Relaxed structures from a DFT study of the reaction NH3(g) → NH2* + H* (dissociative adsorption; NH2 goes to the In atom and H to the As atom) at two bonded surface atoms (bare In and bare As) on clean InAs(110)

They can include metastable forms and reference structures, such as a clean host or a free molecule. Learned potentials proposed many of the starting structures, and made any amorphous part.

A slab (As30H15In30N), relaxed in r2SCAN+rVV10 with the first 24 atoms held:
76
Lattice="12.9031 0 0 0 12.1652 0 0 0 25" pbc="T T F"
H 0 1.01 6
H 4.301 1.01 6
H 8.602 1.01 6
H 0 7.093 6
H 4.301 7.093 6
H 8.602 7.093 6
H 2.151 3.679 6.18
H 6.452 3.679 6.18
H 10.753 3.679 6.18
H 2.151 9.761 6.18
H 6.452 9.761 6.18
H 10.753 9.761 6.18
In 0 0 7.429
In 4.301 0 7.429
In 8.602 0 7.429
As 2.151 4.562 7.429
As 6.452 4.562 7.429
As 10.753 4.562 7.429
In 0 6.083 7.429
In 4.301 6.083 7.429
In 8.602 6.083 7.429
As 2.151 10.645 7.429
As 6.452 10.645 7.429
As 10.753 10.645 7.429
In 2.146 2.952 9.539
In 6.455 2.952 9.54
In 10.752 2.956 9.539
In 2.153 9.029 9.533
In 6.449 9.029 9.533
In 10.753 9.034 9.538
As 4.301 1.434 9.601
As 8.605 1.429 9.604
As 12.9 1.429 9.603
As -0.001 7.507 9.609
As 4.301 7.504 9.602
As 8.603 7.507 9.609
As 2.146 4.423 11.736
As 6.455 4.423 11.737
As 10.752 4.423 11.74
In 4.301 5.946 11.702
In -0.001 5.961 11.72
In 8.603 5.961 11.721
As 2.15 10.529 11.714
As 6.452 10.529 11.714
As 10.752 10.521 11.729
In 4.301 12.063 11.714
In 8.604 12.059 11.719
In 12.901 12.059 11.719
As 4.301 7.494 13.813
As 0.018 1.432 13.872
As 4.301 1.446 13.865
As 8.583 1.432 13.872
As 0.004 7.512 13.863
As 8.597 7.512 13.864
In 2.168 9.031 13.913
In 6.433 9.031 13.912
In 10.752 9.031 13.944
In 10.752 2.942 13.969
In 2.161 2.995 13.998
In 6.44 2.995 13.997
In 4.3 11.628 15.54
In 0.005 5.537 15.567
In 8.596 5.537 15.567
In 8.614 11.611 15.551
In 12.89 11.611 15.55
In 4.301 5.732 15.751
As 2.156 10.322 16.246
As 6.445 10.322 16.246
As 2.164 4.286 16.298
As 6.437 4.286 16.298
As 10.752 4.253 16.277
As 10.752 10.309 16.279
H 3.485 7.977 17.329
H 5.116 7.98 17.324
N 4.302 7.372 17.426
H 4.306 7.003 18.371

A slab (As30H15In30N), relaxed in r2SCAN+rVV10 with the first 24 atoms held:
76
Lattice="12.9031 0 0 0 12.1652 0 0 0 25" pbc="T T F"
H 0 1.01 6
H 4.301 1.01 6
H 8.602 1.01 6
H 0 7.093 6
H 4.301 7.093 6
H 8.602 7.093 6
H 2.151 3.679 6.18
H 6.452 3.679 6.18
H 10.753 3.679 6.18
H 2.151 9.761 6.18
H 6.452 9.761 6.18
H 10.753 9.761 6.18
In 0 0 7.429
In 4.301 0 7.429
In 8.602 0 7.429
As 2.151 4.562 7.429
As 6.452 4.562 7.429
As 10.753 4.562 7.429
In 0 6.083 7.429
In 4.301 6.083 7.429
In 8.602 6.083 7.429
As 2.151 10.645 7.429
As 6.452 10.645 7.429
As 10.753 10.645 7.429
In 2.146 2.952 9.539
In 6.456 2.952 9.539
In 10.752 2.956 9.54
In 2.153 9.029 9.533
In 6.451 9.028 9.532
In 10.753 9.034 9.538
As 4.301 1.434 9.601
As 8.606 1.429 9.604
As 12.9 1.429 9.604
As 0 7.507 9.609
As 4.302 7.505 9.602
As 8.604 7.507 9.609
As 2.147 4.424 11.736
As 6.457 4.423 11.736
As 10.753 4.424 11.74
In 4.302 5.946 11.702
In 0 5.961 11.721
In 8.603 5.963 11.723
As 2.151 10.528 11.715
As 6.453 10.528 11.713
As 10.754 10.521 11.729
In 0 12.059 11.72
In 4.302 12.063 11.714
In 8.604 12.057 11.719
As 4.303 7.491 13.815
As 0.023 1.433 13.873
As 4.303 1.447 13.864
As 8.587 1.432 13.87
As 0.007 7.511 13.864
As 8.599 7.512 13.867
In 2.172 9.03 13.915
In 6.434 9.029 13.913
In 10.756 9.031 13.944
In 10.757 2.943 13.969
In 2.165 2.997 13.997
In 6.444 2.994 13.996
In 4.301 11.629 15.539
In 8.619 11.612 15.549
In 0.008 5.537 15.568
In 8.599 5.535 15.568
In 12.895 11.612 15.551
In 4.305 5.729 15.755
As 2.159 10.321 16.248
As 6.448 10.325 16.244
As 2.167 4.286 16.3
As 6.441 4.282 16.297
As 10.756 4.252 16.278
As 10.756 10.31 16.279
H 5.118 8.014 17.262
N 4.339 7.374 17.426
H 3.494 7.945 17.386
H 4.429 7.011 18.369
